DFT results

r²SCAN predicts that Ti2ZrO (No. 65) has a net magnetic moment of 0.00 μB/atom.

GGA-PBE gives Pt2Pd5Rh (No. 139) a volume of 15.2 Å³/atom.

r²SCAN+rVV10 predicts that OsLiO4 (No. 13) has a volume of 10.6 Å³/atom.

r²SCAN gives Co3V2Si (No. 194) (spin-paired calculation) a formation energy of -0.24 eV/atom.

HSE predicts that SrNaBO3 (No. 14) has a theoretical least direct gap of 5.69 eV.

PBE+U predicts that CaCoSi2O6 (C2/c) has a net magnetic moment of 0.00 μB/atom.

a constant relaxation time in r²SCAN with spin-orbit coupling gives Ir2TaLi (No. 225) (temperature: 300) a Seebeck coefficient without doping at 300 K of -13 μV/K.

r²SCAN predicts that Pb4IF7 (No. 63) has a density of 7.90 g/cm³, an energy above competing phases of 2 meV/atom and a cohesive energy of 3.90 eV/atom.

r²SCAN+rVV10 predicts that Na3AlF6 (P21/c) has a theoretical band gap of 8.08 eV.

r²SCAN predicts that NpLi3N3 (No. 221) has a theoretical band gap of 1.14 eV.

PBEsol+DMFT at 600 K gives TiV2I6 (P-3m1) (double counting: following, kelvin: 600) a magnetic ions' share of the states at the poorer edge of that gap of 70 %.

r²SCAN+D4 predicts that AuXeF5 (Cm) has a net magnetic moment of 0.00 μB/atom.

GGA-PBE predicts that cubic SnCsCl3 (No. 221) has a net magnetic moment of 0.00 μB/atom.

r²SCAN predicts that Cd2B2O5 (No. 7) has a formation energy of -2.05 eV/atom.

r²SCAN gives ZnB2O4 (No. 33) a net magnetic moment of 0.00 μB/atom.

r²SCAN+rVV10 gives FeCrO2(OH)2 (Pm) a shear modulus of 100 GPa and a Young's modulus of 249 GPa.

HSE predicts that TaSrTlO4 (No. 36) has a formation energy of -2.52 eV/atom.

r²SCAN gives CoCa2O4 (No. 139) (remark: the magnetic order is undecided) a largest atomic moment of 1.55 μB, a magnetisation of 0.00 T, a size of the spin polarisation at Fermi level of 0.0 % and a lead of parallel spins over the best other order of 0.0 meV per magnetic atom.

HSE06 with spin-orbit coupling gives ordered BiI0.5Br0.5 (No. 12) a narrowing of HSE06's band gap by spin-orbit coupling of 1.06 eV.

r²SCAN+rVV10 gives haydeeite (Cu3MgO6H6Cl2) a density of 3.39 g/cm³, an energy above competing phases of -20 meV/atom and a cohesive energy of 3.90 eV/atom.

r²SCAN+rVV10 gives LuNaFr2Cl6 (No. 225) a formation energy of -2.50 eV/atom.

r²SCAN+D4 gives WO3 (No. 197) a net magnetic moment of 0.00 μB/atom.

G0W0 from r²SCAN predicts that calcite-type ZnCO3 has a theoretical excess of the least direct gap over the band gap by G0W0, before the exciton of 0.97 eV.

r²SCAN+U predicts that CoV2O5F2 (C2/c) has a formation energy of -2.25 eV/atom.